Q: What does ωB97X-D3(BJ) give for an intermediate of the gas-phase reaction RuO4 + Si(NH2)3 → RuO3 + Si(O)(NH2)3 (doublet, with both the old and the new bonds; second reactant: a molecular model of a K centre, which is a threefold Si with an unpaired electron; surface modeled: silicon nitride)?
A: The ΔS(298 K, 1 bar) relative to separated reactants is -133.9 J/(mol K), the overall charge on the first reactant's atoms by Hirshfeld (stockholder) partitioning is -0.25 e and the integrated spin density on the atoms of reactant 1 is 0.98.

Q: What does rev-vdW-DF2 give for Al9 Co2 in P2$_1$/c?
A: The harmonic formation enthalpy at 298 K is -0.333 eV atom⁻¹.

Task: estimate the r2SCAN+rVV10 result for a Ru atom (in C5H5Ru; bonded to 5 C, and to O and 3 Ir of the surface) of the adsorbed product of the step RuCp2 → Ru(C5H5)* + C5H5* on Ir(111), with a quarter layer of O in fcc hollows (2×2) (coverage 0.98 per nm²) (remark: the product may have lower forms).
Answer: Ru-C bond length (min) 2.18 Å, maximum Ru–C bond length 2.20 Å, Ru–O bond length to the surface 1.98 Å, shortest Ru–Ir bond length to the surface 2.59 Å, longest Ru–Ir bond length to the surface 2.66 Å and height h above the top non-H atom of the adsorbate-free slab 0.9 Å

Task: estimate the r2SCAN+rVV10 result for perovskite-phase BaTiO$_3$ with Ca occupying 4 of the Ba sites in 8 formula units (one quasi-random cell, stress-free, space group Pmm2) (remark: not checked against measurements).
Answer: proportion of the valence band edge derived from oxygen states 0.99 and CBM Ti fraction 0.95

Q: What does LAK on r2SCAN geometries give for an O atom (bonded to 2 In and 1 Ga; 3.96 Å from the defect) at an O vacancy (charge +2; the missing O was bonded to 1 In, 1 Ga and 1 Zn; nearest metals Zn at 2.2 Å, Ga at 3.0 Å, Zn at 3.4 Å, In at 3.4 Å and Zn at 3.4 Å) in amorphous InGaZnO4 of low density (5.24 g/cm³) (remark: such values missed their lab check; a learned potential made the glass; the structure isn't a minimum in HSE06; includes a lasting rearrangement of the glass)?
A: The ¹⁷O NMR quadrupolar coupling parameter C_Q is 4.67 MHz.

Q: What does r2SCAN give for a Ga atom (bonded to 5 O; 3.30 Å from the defect) at interstitial H (charge -1; as H on metal; nearest metals In at 1.8 Å, Ga at 2.1 Å, In at 2.3 Å, Ga at 3.3 Å and In at 3.4 Å) in In-Ga-O in the amorphous phase (In:Ga at. ratio 1:1) (remark: such values missed their lab check; a learned potential made the glass; usually not the lowest form at this charge)?
A: The ⁷¹Ga NMR quadrupolar coupling parameter C_Q is 16.9 MHz and the electric field gradient asymmetry parameter is 0.66.

Q: What does HSE06 on r2SCAN geometries give for Ag_Zn at the (11$\bar{2}$0) prismatic stacking fault in ZnO (zinc(II) oxide) in P6$_3$mc (displacement vector 1/2[1$\bar{1}$01], charge state -1) (remark: not checked against measurements)?
A: The E$_{seg}$ at the site nearest the fault plane, negative for binding is -0.330 eV.

Task: estimate the HSE06 result for Li on Ga's site next to interstitial H in wurtzite GaN in P63mc (net spin 1 μB at charge 0 and 0 μB at charge -1) (remark: from an extrapolated curve; such barriers missed their lab check, and real ones can be far lower).
Answer: Marcus barrier for electron capture in charge state 0 1.81 eV, hole capture barrier E$_b$ (classical, CCD, initial charge state q = -1) 0.00 eV and hole capture barrier from Marcus theory (initial charge state -1) 0.00 eV

Q: What does PBEsol on r2SCAN+rVV10 geometries give for an unsupported 5-cation-layer (111) slab cleaved from ferroelectric o-HfO$_2$ (Pca21) (polar axis: c, cell area: 45 Å², adsorbed H$_2$O: 2 per face, H⁺ moved from positive to negative face: 1) (remark: not checked against measurements)?
A: The surface energy σ (mean of both faces, relative to the crystal and free H2O at 0 K) is 0.3 J/m^2, the E − E$_{ref}$ (ref.: bulk monoclinic P21/c with isolated H$_2$O at 0 K) is 144.3 meV per cation, the parent bulk phase energy with the monoclinic (P21/c) bulk set to zero is 60.0 meV per cation and the H$_2$O uptake energy per cell with respect to the clean slab (negative values favor uptake) is -6.287 eV.

Task: estimate the HSE06 result for C$_{Ge}$ in ordered Ge$_{0.25}$Si$_{0.75}$ in P$\bar{4}$m2 (atomically ordered alloy).
Answer: minimum C–Si interatomic distance in charge state 0 2.01 Å and off-center distance of the C dopant, charge state 0 0.01 Å

Q: What does r2SCAN give for an O atom (bonded to 1 In and 2 Ga at 1.85 to 2.03 Å) in In-Ga-O in the amorphous phase (In:Ga at. ratio 3:1) (quenched structure 4, no defects) (remark: such values missed their lab check; a learned potential made the glass)?
A: The ¹⁷O NMR quadrupolar coupling parameter C_Q is 6.15 MHz and the electric field gradient asymmetry parameter is 0.44.

Q: What does PBEsol on HSE06 geometries give for N on O's site next to a vacancy of Ga in β-Ga2O3 in C2/m (charge +3, spin 1/2, on the Ga site with 4 O at a mean 1.84 Å and the O site with 3 Ga at a mean 1.91 Å, about Cs symmetry, nucleus: N with 3 O at 1.32 to 1.33 Å, part of the defect and with the most spin)?
A: The ¹⁴N isotropic hyperfine coupling constant is 110 MHz, the dipolar hyperfine coupling T of ¹⁴N (A∥ = A$_{iso}$ + 2T) is 25.4 MHz, the C$_Q$(¹⁴N) is -5.51 MHz and the integrated spin magnetization in the atom's Voronoi volume is 0.419 electrons.

Task: estimate the r2SCAN+rVV10 result for one Cr atom on a free-standing 1H-WS$_2$ sheet missing one complete WS_6 trigonal prism (remark: this method missed its lab check; the empty opening is metastable).
Answer: E$_{bind}$ at the most favourable binding site, free-atom reference, positive when bound 5.55 eV, E$_f$ at the lowest-energy site (μ_Cr = bulk Cr) -1.80 eV and energy at the global minimum site vs. adatom on the pristine sheet -4.51 eV

Q: What does PBEsol give for rutile TiO$_2$ with 1 Ti replaced by Ge in a supercell of 8 formula units (pseudomorphic (110) layer on MoO$_2$, Cm symmetry) (remark: not checked against measurements; for one orientation of the dopants)?
A: The lowest optical phonon frequency ω(Γ) for the 24-atom cell with no LO-TO correction is 61 cm-1 and the highest long-wavelength optical phonon frequency (24-atom cell, no longitudinal-transverse splitting) is 806 cm-1.

Task: estimate the transition-state theory on PBE0-D3(BJ) result for the gas-phase reaction Ge(NEtMe)4 + HF → GeF(NEtMe)3 + HNEtMe (remark: not checked against measurements; the reactants first form a complex; the barrier from the reactants' complex may be much higher).
Answer: log10(k$_{obs}$/s⁻¹) under pseudo-first-order conditions, 100 Pa co-reactant, 200 °C 2.3, log10(k$_{obs}$/s⁻¹) under pseudo-first-order conditions, 100 Pa co-reactant, 300 °C 2.4 and log10(k$_{obs}$/s⁻¹) under pseudo-first-order conditions, 100 Pa co-reactant, 400 °C 2.4

Q: What does optB86b-vdW on r2SCAN geometries give for Pt diffusion by exchange with a vacancy in ZrN (zirconium mononitride) in Fm$\bar{3}$m (substitutional on the N site, paired with V_N) (remark: not checked against measurements; activation energies built on it missed their lab check)?
A: The 3D migration barrier is 3.49 eV and the maximum saddle-point energy of the dopant-moving jumps, with the lowest dopant–vacancy pair as zero is 2.94 eV.